At the rev-vdW-DF2 level, MnPS3 in C2/m shows a volume of 20 Å³ per atom.
At the PBE+D3(BJ) level, trigonal WReS4 in P-3m1, #164 (remark: doubtful) shows a density of states within about 0.4 eV of the Fermi level of 0.446 states/eV per atom.
At the rev-vdW-DF2 level, Mn4SeTe3 in P4mm (+0.5% biaxial strain in the (001) plane) shows a strain normal to the (001) plane of -0.437 %.
At the r2SCAN level, trigonal Hf5NbN6 in P-3m1, #164 ((0001) biaxial strain, ε = +0.5%) shows a lattice constant a of 3.197 Å, a lattice constant c of 15.50 Å, a density of 12.94 g/cm³, a mean distance to the nearest neighbour of 2.241 Å, a shortest distance from N to its first shell of neighbours of 2.204 Å and a longest distance from N to its first shell of neighbours of 2.270 Å.
According to optB86b-vdW, hexagonal Ti3Co3PbSi2 in P-62m, #189 has an energy of formation of -0.5 eV per atom.
At the WC level, cubic ordered Mg0.75Zn0.25O in Pm-3m, #221 (sheared by +1.5% between the [001] and [110] axes) shows a mean electron mass of 0.28 electron masses.
At the r2SCAN level, rhombohedral ordered Mg0.5Hg0.5Te in R3m, #160 shows an energy of formation of -0.6 eV per atom.
According to PET-OMat-S (machine-learned potential), Ag3Zn3Pb2 in Pmm2 has a volume of 21 Å³ per atom.
At the r2SCAN level, cubic ordered VWSn0.25Si0.75 in P-43m, #215 shows a density of states within about 0.4 eV of the Fermi level of 0.691 states/eV per atom, a spin polarisation near the Fermi level of -18.35 % and a largest spin moment on one atom of 1.695 μB.
At the LDA level, hexagonal WTiS2Te2 in P-6m2, #187 (remark: doubtful: it includes the strain energy of another functional's geometry) shows an energy of formation of -0.7 eV per atom.
At the PBE level, zinc-blende GaN in F-43m shows a density of 5.892 g/cm³, a mean distance to the nearest neighbour of 1.972 Å, a lattice constant a of 4.553 Å and a mean distance from the N site to its 4 nearest neighbours of 1.972 Å. When it is measured, the density is 6.095 g/cm³ (zincblende) and a = 4.5 Å (cubic).
According to LDA, rock-salt hafnium carbide has a volume of 12 Å³ per atom.